Calculated properties

Sr2TaN3 (Cmc2_1), H_i, in the growth regime where the defect forms most readily by r2SCAN with HSE06 band edges -> E_f(q = +1, E_F = E_VBM) -0.97 eV, E_f(q = -1, E_F = E_VBM) 3.52 eV
Heusler Ni2MnGe, (110) face, top layer Ni2MnGe, then Ni2MnGe by DFT-r2SCAN -> half the trace of the surface stress tensor (tensile positive) 2.9 N/m
Sn0.929Si0.071O2 (P42/mnm), random alloy by DFT-HSE06 -> computed bandgap 2.9 eV
U2Co2Al (P4/mbm), (110) face, top layer Co, then U2Co2 by DFT-r2SCAN -> vacuum work function 4.2 eV